Calculated properties

| Crystal | Symmetry | Case | Functional | Result |
|---|---|---|---|---|
| triclinic Na4MoN2S2 | P-1, triclinic | - | DFT-HSE06 | calculated density 2.517 g cm⁻³; average nearest-neighbor distance 2.226 Å; cell parameter a 6.619 Å; unit cell dimension b 6.650 Å; cell parameter along the c axis 9.987 Å; average distance from S to the nearest atom 2.349 Å |
| rhombohedral Mg4PdAu2(0001) surface | R-3m, rhombohedral | 21.9-Å-thick slab | DFT-PBEsol | WF 3.5 eV |